First-principles data

Formula; Space group; Method; Result
Ta4Au; Fmmm, No. 69; r2SCAN meta-GGA; density of states N(E) averaged over approximately EF ± 0.2 eV 0.897 states/eV per atom
SrCd6Zn4; P-6m2; HSE06 hybrid DFT; E_f -0.12 eV/atom
Al8AsP3Sb4; C2, No. 5; LAK; calculated smallest valence-to-conduction band gap at the same k-point 1.784 eV
CaGeTe2; P4/mmm, No. 123; HSE06 hybrid DFT; "Hill-averaged shear modulus GH 28.85 GPa; aggregate Young's modulus Y (VRH) 71.44 GPa; C11 86.65 GPa; C12 40.78 GPa; C13 11.20 GPa; C33 109.3 GPa"
ordered AlP0.5Sb0.5; I-42d, No. 122; r2SCAN meta-GGA; calculated band gap Eg 1.50 eV
TaCu5; P4/mmm; MACE-MPA-0 (machine-learned potential); volume 13.0 A^3/atom
LaO2; C2/m, No. 12; r2SCAN meta-GGA; calculated smallest valence-to-conduction band gap at the same k-point 4.144 eV
Ba4Sn2Bi5; P2/m, No. 10; r2SCAN meta-GGA; "a-axis lattice constant 8.274 Å; cell parameter along the b axis 5.159 Å; c-axis lattice parameter 9.914 Å; theoretical density 7.219 g/cc; mean NN distance 3.262 Å; β (conventional cell) 95.42 deg"
Ti2VIr2CoAl2; I-4, No. 82; r2SCAN meta-GGA; "density of states N(E) averaged over approximately EF ± 0.4 eV 0.325 states/eV per atom; spin polarization near EF 5.20 %; largest local magnetic moment (spin contribution) 2.135 μ_B; relative energy vs. the P-4m2 ordering with 100% heteroatomic pairs 104.8 meV atom⁻¹"
ZrPt2Mg; P42/mmc; MS1; density of states N(E) averaged over approximately EF ± 0.4 eV 0.568 states/eV per atom
Nb2PtLi3; Pmm2; PBEsol+DMFT; "maximum PM-phase persistent d-shell moment 0.300 μ_B; maximum instantaneous local moment of a d shell 1.874 μ_B; quasiparticle mass renormalisation 1.178"
TaMoReSe6; Cm; DFT-LDA; orientationally averaged effective hole mass (harmonic average) 1.207 m_0